First-principles data

Crystal; Space group; Method; Calculated lowest direct band-gap energy E_dir [eV]
trigonal Al1 Ga1 Sb2; P3m1, No. 156; PBEsol+D3(BJ); 0.580
cubic Cs2 Hg1 Se1; Fm3̄m, No. 225; DFT-HSE06; 2.537